DFT-PBEsol gives Fe2Pd2NiPt5 in P1 an E_f of -0.13 eV atom⁻¹. r2SCAN+SOC gives Y replacing La (Y(La)) (next to 4 Pd and 8 Si) in La2PdSi3 in Fmmm (1/8 substitution) a density of states N(E) averaged over approximately EF ± 0.4 eV of 0.419 states/eV per atom. SOGGA gives the (110) Pd8AuSn2 surface in C2/m (7.8 Å thick film) a density of states N(E) averaged over approximately EF ± 0.2 eV of 0.512 states/eV per atom. DFT-PBEsol predicts that a (100) film of Mn3Ga2Al2 (about 8 Å thick (on the ordered crystal's own axes), with Tl for the outermost Al) has a WF of 4.32 eV. DFT-PBEsol predicts that Cs2NbI6 in Fm-3m has a density of states N(E) averaged over approximately EF ± 0.4 eV of 0.731 states/eV per atom. DFT-r2SCAN gives a neutral Al antisite on the Au site (Al(Au)) (5-fold site) in Ca2Au3Zn4Al in P-4m2 (calculated in a cell of 30 atoms) an average nearest-neighbor outward relaxation at the defect site of -0.033 Å and a maximum atomic displacement in the host lattice of 0.089 Å. DFT-HSE06 gives the (010) In2MnNiO6 surface in P21/c (8.0 Å thick film) a nearest-neighbor distance averaged over all atoms of 1.929 Å, a film thickness (nucleus to nucleus) of 7.244 Å and a shortest nearest-neighbor distance of 1.774 Å. HSEsol predicts that the (010) Hg3S2Te surface in Cc (6.5 Å thick film) has an ionization energy of 5.83 eV. HSE03 predicts that Na2BeGeSe4 in I-4 has a hole effective mass (harmonic mean over directions) of 0.519 m₀. DFT (LDA) predicts that Ta substituting for V in VMo7 in P4/mmm (1 in 4) (remark: doubtful: it includes the strain energy of another functional's geometry) has a ΔE_sub of -0.02 eV. DFT (LDA) predicts that a neutral native P interstitial (P(i)) in Ga4Al2PAs5 in P1 (24-site supercell, all Δμ = 0 relative to the elemental phases) (remark: doubtful: it includes the strain energy of another functional's geometry) has an energy of formation of 2.65 eV. DFT-PBEsol predicts that Zr2PdAl3 in R-3m has a density of states N(E) averaged over approximately EF ± 0.4 eV of 0.872 states/eV per atom. DFT-r2SCAN predicts that the (110) Ti5WCo4 surface in P4/mmm (8.5 Å thick film) has a density of states N(E) averaged over approximately EF ± 0.2 eV of 0.842 states/eV per atom. GAM predicts that the (100) NiIn3 surface in P42/mnm (10.1 Å thick film) has a WF of 3.95 eV. DFT-HSE06 gives the (100) MgPt5Pd2 surface in I4/mmm (9.7 Å thick film) (remark: doubtful: the k-mesh, or the interpolation on it, may be too coarse) a density of states N(E) averaged over approximately EF ± 0.2 eV of 0.726 states/eV per atom. rVV10 predicts that a neutral missing Se atom (v(Se)) (site 4 of 4) in NbWMo2Se8 in Imm2 (calculated in a cell of 24 atoms) (remark: doubtful: the average over energy may be far from the value at the Fermi level itself, and can even change the other way) has a density of states N(E) averaged over approximately EF ± 0.4 eV of 0.208 states/eV per atom. DFT (LDA) predicts that the (001) surface of PbO2 in Pnma (5.6 Å film) (remark: doubtful: it includes the strain energy of another functional's geometry) has an E_surf of 1.73 J/m². WC gives ZrSe2 in Pca21 a volume per atom of 22.6 A^3/atom. optB86b-vdW gives the (11-20) CaPtGa surface in P-6m2 (10.7 Å thick film) a density of states N(E) averaged over approximately EF ± 0.2 eV of 0.578 states/eV per atom. TASK gives a neutral B interstitial in CaLa3Pd12 in P4/mmm (32-atom cell) a density of states N(E) averaged over approximately EF ± 0.4 eV of 0.237 states/eV per atom. DD-RSH-CAM gives Gd substituting for Ta in double perovskite Sr2AlTaO6 in Fm-3m (1 in 4) a calculated largest gap near EF of 4.642 eV, a calculated E_gap (HOMO-LUMO) of 0.000 eV, a total spin magnetic moment of the cell of 5 μ_B and a highest spin moment of any atom of 6.932 μ_B. DFT-PBEsol gives a neutral Se vacancy (6-fold site) in CaY6Se8 in Fm-3m (60-atom cell, from the pure elements) (remark: doubtful) an energy of formation of 3.77 eV. DFT-PBEsol predicts that the (100) surface of LaNiAs2 in P4/nmm (9.9 Å film) has an E_surf of 1.07 J/m². DFT-HSE06 gives Fe2CoNi3 in Cmmm a density of states N(E) averaged over approximately EF ± 0.4 eV of 0.282 states/eV per atom, a spin polarization around the Fermi energy of -16.34 % and a highest spin moment of any atom of 3.328 μ_B. PBEsol+DMFT predicts that the (100) NiBi4 surface in P4/nbm (6.5 Å thick film) has a largest persistent d-electron local moment in the paramagnet of 0.028 μ_B, an instantaneous d-shell moment (maximum over sites) of 0.950 μ_B and a quasiparticle mass enhancement of 1.049. rev-vdW-DF2 predicts that a two-dimensional (2D) nanosheet of TaSSe in R3m (1 monolayer) has a density of states N(E) averaged over approximately EF ± 0.2 eV of 0.831 states/eV per atom. DFT-HSE06 predicts that ZrFe4Si2 in P42/mnm has a net magnetization of 1.54 μB per atom. DFT-PBEsol predicts that the (110) surface of Hf3Fe2Cu in P4/mmm (4.4 Å film) has a WF of 3.95 eV. DFT-PBEsol predicts that a neutral Au-on-Ca antisite (next to 4 Au, 8 Ca and 1 Sr) in SrCa2Au in P4mm (32-atom cell) (remark: doubtful: a reported test of magnetic order or of stability may not show what is said of it) has a maximum atomic displacement in the host lattice of 1.679 Å. N12 predicts that a neutral H interstitial (H(i)) in K2Na2SSe in P4mm (calculated in a cell of 24 atoms) has a total spin magnetic moment of the cell of 1 μ_B and a highest spin moment of any atom of 0.220 μ_B. DFT-r2SCAN gives Lu replacing Zr (Lu(Zr)) (site 1 of 2) in Ba2Zr3O8 in C2/m (1/6 substitution) a lattice parameter a of 12.54 Å, a lattice parameter b of 6.612 Å, a c of 5.646 Å, an average distance from the impurity site to the 6 nearest atoms of 2.189 Å and a ΔV_atom/V_atom of 0.991 %. DFT-r2SCAN predicts that MgZn3Pt6Si2 in R3m has an E_f of -0.57 eV atom⁻¹.